HSE06 on r2SCAN geometries predicts that a Zn atom (bonded to 4 O at 1.87 to 2.11 Å) in amorphous 1:1:4 indium-gallium-zinc oxide (defect-free, melt-quenched sample 5) (remark: such values missed their lab check; a learned potential made the glass) has a quadrupole coupling C_Q of ⁶⁷Zn of -31.0 MHz.
DFT (r2SCAN) gives a Zn atom (bonded to 4 O; 3.10 Å from the defect) at interstitial H (charge -1; as H on metal; nearest metals In at 1.8 Å, Zn at 2.6 Å, In at 3.1 Å, Zn at 3.1 Å and Zn at 3.1 Å) in a-In-Zn-O (cation ratio In:Zn = 1:1) (remark: such values missed their lab check; a learned potential made the glass; usually not the lowest form at this charge) a quadrupole coupling C_Q of ⁶⁷Zn of -29.2 MHz and a field-gradient asymmetry η of 0.52.
DFT (r2SCAN) predicts that a Zn atom (bonded to 4 O; 2.78 Å from the defect) at an O vacancy with one H 2.5 Å away (charge -1; as H on metal; the missing O was bonded to 2 In and 2 Zn; the metals nearest to the vacant site are In at 1.6 Å, In at 1.9 Å, In at 2.5 Å, Zn at 2.5 Å and Zn at 2.8 Å) in amorphous 5:1:6 indium-gallium-zinc oxide (remark: such values missed their lab check; a learned potential made the glass; it may ionize in a larger cell; metals trap two of the electrons, and in HSE06 such forms are almost never as stable as charge +1; includes a lasting rearrangement of the glass) has a quadrupole coupling C_Q of ⁶⁷Zn of 29.3 MHz and a field-gradient asymmetry η of 0.79.
DFT (r2SCAN) predicts that a Zn atom (bonded to 4 O at 1.89 to 2.01 Å) (the lower in coupling of 2 such) in a-Ga-Zn-O (cation ratio Ga:Zn = 5:1) (defect-free, melt-quenched sample 5) (remark: such values missed their lab check; a learned potential made the glass) has a quadrupole coupling C_Q of ⁶⁷Zn of -24.7 MHz and a field-gradient asymmetry η of 0.33.
DFT (r2SCAN) gives a Zn atom (bonded to 4 O at 1.94 to 2.00 Å) in amorphous In-Zn oxide (In:Zn = 1:2) (defect-free, quenched sample 4) (remark: such values missed their lab check; a learned potential made the glass) a quadrupole coupling C_Q of ⁶⁷Zn of 18.4 MHz and a field-gradient asymmetry η of 0.08.
DFT (r2SCAN) predicts that a Zn atom (bonded to 4 O at 1.87 to 2.14 Å) in a-In-Zn-O (cation ratio In:Zn = 2:1) (defect-free, melt-quenched sample 3) (remark: such values missed their lab check; a learned potential made the glass) has a quadrupole coupling C_Q of ⁶⁷Zn of 28.1 MHz and a field-gradient asymmetry η of 0.13.
DFT (r2SCAN) predicts that a Zn atom (bonded to 4 O at 1.91 to 2.05 Å) in amorphous 1:1:2 indium-gallium-zinc oxide (defect-free, melt-quenched sample 8) (remark: such values missed their lab check; a learned potential made the glass) has a quadrupole coupling C_Q of ⁶⁷Zn of -21.9 MHz and a field-gradient asymmetry η of 0.61.
DFT (r2SCAN) gives a Zn atom (bonded to 4 O; 2.90 Å from the defect) at interstitial H (charge +1; as a hydroxyl; nearest metals Zn at 2.3 Å, Zn at 2.4 Å, In at 2.5 Å, In at 2.7 Å and Zn at 2.9 Å) in a-In-Zn-O (cation ratio In:Zn = 1:5) (remark: such values missed their lab check; a learned potential made the glass) a quadrupole coupling C_Q of ⁶⁷Zn of -20.3 MHz and a field-gradient asymmetry η of 0.63.